Calculated properties

* a free-standing (110) film of 7 cation layers cut from monoclinic (P21/c) HfO2, bare: r²SCAN+rVV10 (remark: not checked against measurements) mean bond length in cation layer 1 (counted from the face with the higher vacuum level) 2.039 Å, mean bond length in cation layer 2 (counted from the face with the higher vacuum level) 2.137 Å, mean bond length in cation layer 3 (counted from the face with the higher vacuum level) 2.125 Å, mean bond length in cation layer 4 (counted from the face with the higher vacuum level) 2.125 Å, mean bond length in cation layer 5 (counted from the face with the higher vacuum level) 2.118 Å, mean bond length in cation layer 6 (counted from the face with the higher vacuum level) 2.123 Å
* M-phase (P21/c) ZrO2 (001) film with 6 layers of metal ions and vacuum on both sides, peroxo groups on both surfaces from 1 additional O per 27 Å² on each: r²SCAN+rVV10 (remark: not checked against measurements) mean bond length in cation layer 1 (counted from the surface, mean of both faces) 2.120 Å, mean bond length in cation layer 2 (counted from the surface, mean of both faces) 2.136 Å, mean bond length in cation layer 3 (counted from the surface, mean of both faces) 2.138 Å